Calculated properties

Within GGA-PBEsol, SrPt3Cu2 (P6/mmm) is found to have an average volume per atom of 17.1 Å^3/atom.
CaMg3Cd8Te12 (P1) was studied in HSEsol, where its average volume per atom equals 34.5 Å^3/atom.
Ca3Pd2Zn3 (Cmcm) was studied in r2SCAN meta-GGA, where its average volume per atom equals 21.6 Å^3/atom.
Within r²SCAN+D4, GaSiSe (R-3m) is found to have an average volume per atom of 23.2 Å^3/atom.